Computed values

Task: estimate the DFT (PBEsol) result for AlInCO in P3m1 (remark: without LO-TO splitting).
Answer: highest optical phonon frequency at Γ 690 cm-1

Task: estimate the PET-OMAD-S+D3(BJ) (machine-learned potential) result for BiSbSe$_2$I$_2$ in Pmc2$_1$ (remark: without LO-TO splitting).
Answer: highest optical phonon frequency at Γ 200 cm-1